Within RPBE//rev-vdW-DF2, Ti(CH3)I3 on Al-terminated gamma-TiAl(110) (remark: the same calculation in rev-vdW-DF2 missed its lab check) is found to have a formation energy (against Ti(s), CH4(g), HI(g) and H2(g)) of -3.64 eV.
Within PBE0-D3(BJ), gaseous AgCl(NMe3) is found to have a dipole moment of 9.35 D, a HOMO energy of -6.76 eV, a calculated HOMO-LUMO gap of 5.98 eV, a zero-point energy of 325.8 kJ/mol, a standard entropy at 298 K of 382 J/(mol K) and a harmonic wavenumber of the strongest infrared band of 3005 cm-1.
Os on the Al site in alpha-Al2O3 (space group R-3c) (spin state with total moment 2 μB for defect charge +3 and 3 μB for defect charge +2) was studied in DD-r2SCAN (remark: such values missed their lab check), where its emission width at 0 K (electron capture at charge +3) equals 0.76 eV.
the reaction SnCl3(NH2)(g) + e⁻ → SnCl3⁺(g) + NH2(g) + 2e⁻ was studied in CCSD(T)//ωB97X-D3(BJ) (remark: not checked against measurements), where its thermochemical threshold energy at 0 K equals 11.75 eV.